DFT results

(101) surface of α-cristobalite SiO<sub>2</sub> with a single-silanol density of 4.9 nm⁻², etch step (*O)Si(OH)3 + H2O(g) + NH3(g) → *OH + NH3(g) + Si(OH)4(g) (H2O breaking the last Si-O back bond, with NH3 as the proton's relay; once the site has reacted with 2 H2O), 1.63 nm² cell
functional: HSE06-D3(BJ)//r²SCAN+rVV10
remark: not checked against measurements
energy change on co-adsorbing the two unreacted molecules (negative means bound): -1.29 eV
ΔE<sub>rxn</sub> with reactants and products at infinite separation: 0.72 eV
final-state energy relative to the separated reactants (products still adsorbed): -0.90 eV
E<sub>des</sub> (both gaseous products together): 1.61 eV